{"compound": "triclinic La4InCl5", "space_group": "P-1, triclinic", "system": "Cl_i^{0} center, 30-atom supercell, referenced to the pure elements", "method": "PET-MAD-S 1.6 (machine-learned potential)", "E_f [eV]": -3.77}
{"compound": "SrCuSb", "space_group": "P63/mmc", "method": "HSE06", "atomic volume [Å3/atom]": 26.3}